According to HSE06, ordered IrIn0.2Al0.8 (P4/mmm, no. 123) (remark: doubtful: it includes the strain energy of another functional's geometry) has an E_form of -1.0 eV per atom.
According to r2SCAN, MgTiPdIn (P4mm, no. 99) has an E_form of -0.4 eV per atom.
According to HSE12, SrCuBi (P6_3/mmc, no. 194) has a calculated electronic band gap of 0.5 eV.
According to HSE06, the (100) surface plane of Co2Pt2Ni3 (C2/m, no. 12) (thickness t = 8.0 Å) has a magnetic moment per atom of 1.1 μB/atom.
At the r2SCAN level, the (10-10) surface plane of InNiF6 (R-3, no. 148) (thickness t = 4.4 Å) shows an E_vac − E_CBM of 8.5 eV.
According to PBEsol, a zirconium-on-hafnium substitution in HfTi5C3 (C2/m, no. 12) (1-in-4 replacement) has a D(E) averaged from about 0.4 eV below to about 0.4 eV above EF of 0.686 states/eV per atom.
According to PBEsol, Ga substituting for Sn (site 3 of 4) in MgLa2Sn9 (P4/mmm) (1 in 18) has a substitution energy E_sub of 0.3 eV.
According to r2SCAN, Ti3SnO8 (P2, no. 3) has an E_mix (ref. TiO2 and SnO2, both Pbcn) of 13.02 meV/atom.
According to r2SCAN, the (100) surface of CrIr2Rh (I4/mmm) (5.7 Å film) (remark: doubtful) has a work function of 5.0 eV.
At the r2SCAN level, the (11-20) surface of Ti4GaSn (P-6m2) (4.6 Å film) shows a surface energy of 1.6 J/m2.
At the r2SCAN level, a neutral Mg-on-Ni antisite in Mg5Ni (P-62m) (36-atom cell) shows a D(E) averaged from about 0.4 eV below to about 0.4 eV above EF of 0.385 states/eV per atom.
At the TASK level, a neutral B vacancy (site 1 of 2) in YbAl3B4O12 (R32) (40-atom cell) (remark: 4f levels left out; 4f moments left out) shows a net μ_spin per cell of 3 Bohr magnetons and a maximum site-projected spin moment of 0.827 Bohr magnetons.
At the HSE06 level, a chlorine-on-sulfur substitution (next to 1 Hg and 3 Zn) in Cd2HgZn3S6 (P3m1, no. 156) (1-in-18 replacement) shows a calculated largest gap near EF of 1.585 eV and a calculated energy gap between occupied and unoccupied states of 0.000 eV.
According to PBEsol, the (10-10) surface plane of CaScSe2 (R-3m, no. 166) (thickness t = 3.4 Å) has a D(E) averaged from about 0.2 eV below to about 0.2 eV above EF of 0.843 states/eV per atom.
According to r2SCAN, a niobium-on-molybdenum substitution in ordered W0.875Mo0.125 (R-3m, no. 166) (1-in-4 replacement) has a cell parameter a of 8.972 Å, a c-axis lattice parameter of 10.99 Å, an average distance from the dopant site to its 8 nearest neighbors of 2.763 Å and a relative change in mean atomic volume of 0.365 %.
According to HSE06, a neutral vanadium vacancy defect (site 1 of 3) in MoV3Se8 (Pm, no. 6) (24-atom supercell) has a D(E) averaged from about 0.4 eV below to about 0.4 eV above EF of 0.125 states/eV per atom, a spin polarization near the Fermi level of 12.14 %, a net μ_spin per cell of 2.686 Bohr magnetons and a maximum site-projected spin moment of 1.346 Bohr magnetons.
At the PBEsol+D3(BJ) level, the (0001) surface of Te (P3121) (4.0 Å film) (remark: doubtful) shows a work function of 4.3 eV. In the lab, Te (hexagonal, P3121) shows a work function of 4.95 eV.
At the PET-OMat-S (machine-learned potential) level, FeCo5Ga4 (P4/mmm, no. 123) shows an elastic constant C44 of 104.7 GPa, a VRH Poisson's ratio of 0.327, a polycrystalline longitudinal elastic wave velocity vl of 5.472 km/s, an isotropic aggregate VS of 2.777 km/s and a Debye temperature from elastic constants of 405.9 K.
At the r2SCAN level, a nitrogen-on-oxygen substitution (site 1 of 6) in KNaNb2O6 (Pm, no. 6) (1-in-24 replacement) shows a substitution energy E_sub of 5.2 eV.
At the MS0 level, the (100) surface plane of SrIn2Bi (Pmmn, no. 59) (thickness t = 9.7 Å) shows a work function of 3.5 eV.
At the rVV10 level, a neutral titanium vacancy defect in ZrTiSnS6 (P3m1, no. 156) (relative to the pure elements, supercell of 36 atoms) shows an E_form of 6.9 eV.
At the mTASK level, the (110) surface plane of Mg3BN3 (P4/mmm, no. 123) (thickness t = 6.5 Å) shows an IP of 3.4 eV.
At the SevenNet-l3i5 (machine-learned potential) level, the (110) surface of YScPd2 (Fm-3m) (9.5 Å film) shows a surface energy of 0.7 J/m2.
At the r2SCAN+rVV10 level, the (11-20) surface plane of Mg2RhSi (P6_3/mmc, no. 194) (thickness t = 10.4 Å) shows a work function of 4.3 eV.
According to r2SCAN, Au substituting for Ag in SrAgSi (I-4m2) (1 in 10) has a cell parameter a of 4.447 Å, a c-axis lattice parameter of 15.19 Å, an average distance from the dopant site to its 3 nearest neighbors of 2.593 Å and a relative change in mean atomic volume of -0.327 %.
According to BEEF-vdW, the (001) surface of AgBS2 (C2/c) (4.6 Å film) has an IP of 6.4 eV.
According to r2SCAN, a tungsten-on-zirconium substitution in ZrRhZnIn (F-43m, no. 216) (1-in-8 replacement) has a substitution energy E_sub of 2.4 eV.
At the HSE06 level, the (010) surface plane of YbPd2Si (Pnma, no. 62) (thickness t = 3.4 Å) shows a work function of 4.5 eV.
According to TM, the (10-10) surface plane of Mg5Cu (P-62m, no. 189) (thickness t = 18.4 Å) (remark: doubtful: it includes the strain energy of another functional's geometry) has a surface energy of 1.0 J/m2.
At the PBEsol level, the (11-20) surface plane of Nb2WCN2 (P-6m2, no. 187) (thickness t = 5.9 Å) shows a surface energy of 3.0 J/m2.
At the vdW-DF2 level, the (11-20) surface of BaCa2Br6 (P-31m) (3.7 Å film) shows a calculated Eg (direct) of 3.578 eV.
According to SOGGA, a neutral Mg-on-Pd antisite (site 1 of 5) in MgSc3Pd12 (P4/mmm) (32-atom cell, from the pure elements) (remark: doubtful: it includes the strain energy of another functional's geometry) has an E_form of 0.0 eV.